Computed values

Compound, Symmetry, System, Theory, Remark, Result
amorphous InGaZnO4, -, "Zn atom (bonded to 4 O; 3.92 Å from the defect) at an O vacancy (charge 0; the missing O was bonded to 1 In and 3 Ga; nearest metals Ga at 1.8 Å, Ga at 2.3 Å, Ga at 2.3 Å, In at 2.4 Å and Ga at 3.6 Å)", r2SCAN, not checked against measurements; a learned potential made the glass; it may ionize in a larger cell; with the core hole its sign may differ, initial-state Zn 1s binding-energy shift (relative to its element's mean in the defect-free film) 0.20 eV; initial-state Zn 1s binding-energy shift (relative to the same atom without the defect) 0.10 eV
α-quartz SiO2, P3221, "Nb on Si's site, charge 0, spin 1/2, about C2 symmetry, nucleus: O with 2 Si at 1.62 Å, 3.49 Å from the atom with the most spin, mean of 2 alike", r2SCAN on HSE06 geometries, in a test radical the isotropic part was over 25% off the all-electron value, isotropic ¹⁷O hyperfine coupling a -2.91 MHz; axial ¹⁷O hyperfine coupling b (A∥ = a + 2b) -0.40 MHz